{"compound": "Cd1 Mg2 O4 Zn1", "space_group": "Pm", "method": "PBEsol", "transverse speed of sound in a polycrystal [km/s]": 2.749, "elastic Debye temperature [K]": 393.4}
{"compound": "Al2 As1 Sb1", "space_group": "P-4m2", "method": "r2SCAN+D3(BJ)", "transverse speed of sound in a polycrystal [km/s]": 3.071, "elastic Debye temperature [K]": 344.3}